DFT results

LiRu2Mn (R-3m), at 6 GPa by PBEsol -> net magnetic moment 0.00 μB/atom
Ta5Fe (Cmmm) by r2SCAN -> density of states within about 0.2 eV of the Fermi level 0.957 states/eV per atom, spin polarisation near the Fermi level 6.39 %, largest spin moment on one atom 1.691 μB
Al6Se5S (P3m1), at 1 GPa by HSE06+D3 -> mean electron effective mass 0.45 m_e
Fe3Al (Fm-3m), +0.75% uniaxial strain along [110] by HSEsol -> density of states within about 0.2 eV of the Fermi level 0.376 states/eV per atom, spin polarisation near the Fermi level -36.27 %, largest spin moment on one atom 2.885 μB; vs experiment: unstrained Fe3Al (ordered bcc, Fm-3m): ordered moment = 2.14 μB (for Fe, Fe site with eight Fe neighbours)
Si5CSn4 (R3m), at 6 GPa by LDA -> density of states within about 0.2 eV of the Fermi level 0.095 states/eV per atom
Mn5B2Si (I4/mcm) by PBEsol -> density of states within about 0.4 eV of the Fermi level 0.918 states/eV per atom, spin polarisation near the Fermi level 14.73 %, largest spin moment on one atom 1.337 μB
Ni7Ta2 (C2/m) by BLYP (remark: doubtful: it includes the strain energy of another functional's geometry) -> formation energy -0.26 eV/atom
Ga4CoIrSc2 (Amm2) by r2SCAN -> volume 16.1 Å³/atom
MoNbTe4 (R3m), at 1.5 GPa by rev-vdW-DF2 -> volume 24.9 Å³/atom
Al4Ga2CdLa (P4/mmm) by PBEsol -> bulk modulus 72 GPa
Zr2TiHfO2 (P1), at 4.5 GPa by WC -> density of states within about 0.4 eV of the Fermi level 0.383 states/eV per atom
NbVGe2 (P-6m2), at 5 GPa by PBEsol+SOC -> density of states within about 0.2 eV of the Fermi level 1.008 states/eV per atom, largest spin moment on one atom 1.447 μB, largest orbital moment on one atom, in size 0.011 μB
PbCO3 (R32), keeping the BaCO3 lattice by RS-DDH -> calculated band gap 5.02 eV; vs experiment: unstrained PbCO3 (Pnma): band gap = 4.4 eV
W8Re (I4/mmm) by LDA (remark: without LO-TO splitting) -> highest zone-center phonon frequency 203 cm-1
CrVCaB6 (Imm2), -0.8% isotropic strain within the (001) plane by r2SCAN -> longest distance from V to its first shell of neighbours 2.213 Å, strain normal to the (001) plane 0.429 %
BiLi2RbCl6 (R-3) by PBEsol (remark: without LO-TO splitting) -> highest zone-center phonon frequency 299 cm-1
Pb2RuLiO6 (I4/m) by r²SCAN+rVV10 -> density of states within about 0.2 eV of the Fermi level 0.346 states/eV per atom
Mo3TiS2Se6 (P3m1) by r²SCAN+D3(BJ) -> reflectance at 589 nm 39.53 %, refractive index at 589 nm 4.286, extinction coefficient at 589 nm 0.642, refractive index at 193 nm 1.334, extinction coefficient at 193 nm 2.136
Sn2NbS6 (C2/m) by MS-PBEl (remark: doubtful: it includes the strain energy of another functional's geometry) -> formation energy -0.48 eV/atom
CoIr2Y2 (Immm), at 10 GPa by N12 -> net magnetic moment 0.15 μB/atom
Cu8Co (I4/mmm) by OFR2 (remark: doubtful: it includes the strain energy of another functional's geometry) -> formation energy 0.07 eV/atom
C12H20CoN2O12 (C2/m), at 0.5 GPa by rVV10 -> largest spin moment on one atom 2.613 μB
AlIn2AsN4 (Pm) by r2SCAN -> mean distance from the As site to its 2 nearest neighbours 1.969 Å
B2 MnPd (Pm-3m), +1.2% biaxial strain in the (001) plane by r2SCAN (remark: not the ground state) -> density of states within about 0.2 eV of the Fermi level 0.400 states/eV per atom, mean Fermi velocity 6.435 10⁵ m/s, spin polarisation near the Fermi level -34.25 %, largest spin moment on one atom 4.227 μB, orbital moment of the most magnetic element 0.000 μB, mean in-plane stress, positive in tension -1.426 GPa; vs experiment: unstrained MnPd (CuAuI type, P4/mmm): ordered moment = 4.4 μB (for Mn, 298 K, neutron diffraction)